Calculated properties

[AM05] CaHfSb₂ (space group R3m): lowest Γ-point phonon frequency excluding acoustic modes (imaginary reported as negative) = 106.2 cm⁻¹
[PET-OMat-S (machine-learned potential)] Cu₂CdO₄ (space group I4₁/amd): cell volume per atom = 13.1 Å^3/atom
[GGA-PBEsol] TiAuAl₂ (space group P4/mmm) (remark: without LO-TO splitting): highest Γ-point phonon frequency = 350 cm⁻¹
[r2SCAN+rVV10] Li2HfCl6 (space group R-3), -3% uniaxial strain along [11-20], other dimensions held: E_strain = 3.542 meV per atom, uniaxial stress (tension positive) = -1.785 GPa